[DFT (PBEsol)] ordered Cd0.5Zn0.5Te (No. 160), (0001) in-plane biaxial strain of -1%: lattice strain Δd/d0 of the (0001) planes = 0.724 %
[hybrid DFT (HSE06)] SrMgZnF6 (P312), -0.5% biaxial strain in the (0001) plane: lattice strain Δd/d0 of the (0001) planes = 0.622 %
[DFT (r2SCAN)] CaPd4O8 (No. 166), (0001) in-plane biaxial strain of -1.5%: lattice strain Δd/d0 of the (0001) planes = 1.745 %
[hybrid DFT (HSE06)] K2MnGeF6 (R-3), +2% biaxial strain in the (0001) plane: lattice strain Δd/d0 of the (0001) planes = -2.099 %
[DFT (r2SCAN)] ZrTi6Sn4 (No. 166), (0001) in-plane biaxial strain of +2%: lattice strain Δd/d0 of the (0001) planes = -0.993 %
[DFT (r2SCAN)] 21H-SiC, (0001) in-plane biaxial strain of +1.5%: lattice strain Δd/d0 of the (0001) planes = -0.261 %
[r2SCAN+D3(BJ)] 3R-TaS2, (0001) in-plane biaxial strain of +0.5%: lattice strain Δd/d0 of the (0001) planes = -0.117 %
[DFT (r2SCAN)] In3Ga4SbAs6 (No. 160), (0001) in-plane biaxial strain of -1%: lattice strain Δd/d0 of the (0001) planes = 0.505 %
[DFT (PBEsol)] rhombohedral Cr2Se3 (R-3), -3% biaxial strain in the (0001) plane: lattice strain Δd/d0 of the (0001) planes = 2.769 %
[r2SCAN+rVV10] InSbS2 (No. 160), (0001) in-plane biaxial strain of +1.5%: lattice strain Δd/d0 of the (0001) planes = -1.640 %
[DFT (r2SCAN)] ordered Sn0.1875Ge0.75Si0.0625 (No. 160), (0001) in-plane biaxial strain of -1.6%: lattice strain Δd/d0 of the (0001) planes = 0.653 %
[DFT (r2SCAN)] LaYNi4Ga2 (No. 187), (0001) in-plane biaxial strain of +2.4%: lattice strain Δd/d0 of the (0001) planes = -2.547 %
[DFT (r2SCAN)] Li6UO6 (R-3m), +2% biaxial strain in the (0001) plane: lattice strain Δd/d0 of the (0001) planes = -1.000 %
[HSE06+D3] Ca2PbCl6 (No. 162), (0001) in-plane biaxial strain of -0.75%: lattice strain Δd/d0 of the (0001) planes = 0.744 %
[DFT (r2SCAN)] Mg6Rh2Pt (No. 164), (0001) in-plane biaxial strain of -2%: lattice strain Δd/d0 of the (0001) planes = 1.321 %
[DFT (r2SCAN)] Mn5Si3 (P63/mcm), +0.5% biaxial strain in the (0001) plane: lattice strain Δd/d0 of the (0001) planes = -0.287 %
[DFT (r2SCAN)] Hg7Se5Te2 (No. 160), (0001) in-plane biaxial strain of +1.5%: lattice strain Δd/d0 of the (0001) planes = -1.279 %
[DFT (PBEsol)] Sc2Al3BN6 (No. 146), (0001) in-plane biaxial strain of +2%: lattice strain Δd/d0 of the (0001) planes = -2.301 %
[DFT (r2SCAN)] NbNi2 (No. 194), (0001) in-plane biaxial strain of -2%: lattice strain Δd/d0 of the (0001) planes = 1.536 %
[DFT (PBEsol)] GaBN2 (P3m1), -1% biaxial strain in the (0001) plane: lattice strain Δd/d0 of the (0001) planes = 0.316 %
[r2SCAN+rVV10] Hf3SSe2Te3 (P3m1), -0.8% biaxial strain in the (0001) plane: lattice strain Δd/d0 of the (0001) planes = 0.465 %
[HSE06+D3] CS14 (No. 166), (0001) in-plane biaxial strain of -1.5%: lattice strain Δd/d0 of the (0001) planes = 1.009 %
[DFT (r2SCAN)] Hg3Zn5S6Se2 (No. 156), (0001) in-plane biaxial strain of +0.8%: lattice strain Δd/d0 of the (0001) planes = -0.577 %
[hybrid DFT (HSE06)] Pb3CdTe4 (No. 166), (0001) in-plane biaxial strain of +1.2%: lattice strain Δd/d0 of the (0001) planes = -1.245 %